Task: estimate the PBEsol on r²SCAN geometries result for the APB on (110) in C1 Si1 (F-43m) (offset in-plane from the ideal structure, free-electron density ne = 2×10²⁰/cm³) (remark: not checked against measurements).
Answer: fault energy per unit area 2012 mJ/m²

Q: What does LDA on r²SCAN geometries give for the (111) ISF in Se1 Zn1 (F-43m) (3% compressive strain normal to the plane, including the work done against the constant normal stress) (remark: not checked against measurements)?
A: The fault energy per unit area is 33.3 mJ/m².